First-principles data

According to MACE-MPA-0 (machine-learned potential), N-site C (C_{N}) (site 1 of 6) in ordered Hf0.5Zr0.5N in Pm (1-in-12 replacement) has a substitution energy of 1.22 eV.

At the HSE06@PBE level, a (001)-oriented surface of pyrite-type zinc disulfide (12.0 Å slab) shows a computed band gap of 2.48 eV. In the lab, bulk ZnS2 (Pa-3) shows a band gap of 2.7 eV.

According to DFT (PBEsol), Sc2SeTe2 in P-6m2 (remark: doubtful: it includes the strain energy of another functional's geometry) has a formation energy of -1.16 eV/atom.

At the MS2 level, Se-site I (I_{Se}) in a sheet of gallium selenide (1-in-18 replacement) (remark: doubtful: it includes the strain energy of another functional's geometry) shows a substitution energy of 2.01 eV.

According to DFT (PBE), the (001) surface of Na3PSe4 in P-421c (11.2 Å film) has a surface energy of 0.23 J/m2.

According to PET-MAD-S 1.6 (machine-learned potential), ordered Ga0.5Al0.5Sb0.25As0.75 in Fmm2 has a formation energy of -0.44 eV/atom.

According to DFT (PBEsol), a neutral missing Ag atom (v_{Ag}) (site 1 of 3) in Au3Ag5 in P-6m2 (supercell of 24 atoms, under silver-rich conditions) (remark: doubtful: it includes the strain energy of another functional's geometry) has a formation energy of 1.44 eV.

At the PET-OMat-S (machine-learned potential) level, TiMoGeSi3 in C2 shows a bulk modulus of 164 GPa.

According to DFT-LDA, a 2D form of BVCGe in R3m (1 monolayer) (remark: doubtful) has a work function of 6.44 eV.

At the DFT (PBE) level, a (10-10)-oriented surface of WZ indium phosphide (7.3 Å slab) shows a surface energy of 0.49 J/m2. Experiment gives InP (F-43m) a surface energy of 0.86 J/m² ((110) face, fracture surface energy).

At the r2SCAN meta-GGA level, In4Al2B2SbAs7 in Amm2 shows a hole mass (harmonic mean over directions) of 0.123 m_e and an energy of mixing from In2AlBSb4 and In2AlBAs4 in the Pmm2 structure of -8.646 meV/atom.

According to DFT (PBE), chalcopyrite copper aluminum diselenide in I-42d has a shear modulus (Hill average) of 28.76 GPa, a Young's modulus (Hill average) of 75.05 GPa, an elastic constant C11 of 88.07 GPa, an elastic constant C12 of 50.48 GPa, an elastic constant C13 of 52.61 GPa and an elastic constant C33 of 89.34 GPa.